Calculated properties

According to HSE06 hybrid DFT, In2AlNSb2 (I-4m2) (remark: doubtful: the cell is unstable against strain in DFT) has an elastic constant C44 of 33.44 GPa, a Poisson's ratio (Hill average) of 0.309, a Vickers hardness (empirical estimate) of 4.354 GPa, a longitudinal speed of sound in a polycrystal of 4.322 km/s, a transverse speed of sound in a polycrystal of 2.271 km/s and an elastic Debye temperature of 257.0 K.